Simulation summary

Within RPBE on r2SCAN geometries, K impurity in Ir1 O2 [P4_2/mnm] (rich limits set by the pure elements or spontaneous vacancies, ignoring other compounds) (remark: the same calculation in r2SCAN missed its lab check; this route is in doubt) is found to have an equilibrium activation energy of diffusion by Ir vacancies, from its most stable site (Ir-rich) of 5.73 eV and an equilibrium activation energy of diffusion by Ir vacancies, from its most stable site (O-rich) of 3.90 eV.
Ni impurity in Ir1 Si1 [Pnma] (rich limits set by the pure elements or spontaneous vacancies, ignoring other compounds) was studied in optB86b-vdW on r2SCAN geometries (remark: the same calculation in r2SCAN missed its lab check; this route is in doubt), where its equilibrium activation energy of diffusion by Ir vacancies, from its most stable site (Ir-rich) equals 4.36 eV, its equilibrium activation energy of diffusion by Si vacancies, from its most stable site (Ir-rich) equals 3.82 eV, its equilibrium activation energy of diffusion by Ir vacancies, from its most stable site (Si-rich) equals 3.06 eV and its equilibrium activation energy of diffusion by Si vacancies, from its most stable site (Si-rich) equals 7.71 eV.